Computed values

crystal & space group & theory & result \\
\hline
monoclinic RhPd2Pt8 & #12 & r2SCAN meta-GGA & site moments (Rh) 1.08 μB; site moments (Pd) 0.31 μB \\
Mg2Pd3Sb2 & R3m & r2SCAN meta-GGA & reflectance (450 nm) 43 %; reflectance (550 nm) 34 %; reflectance (633 nm) 25 %; reflectance (650 nm) 26 % \\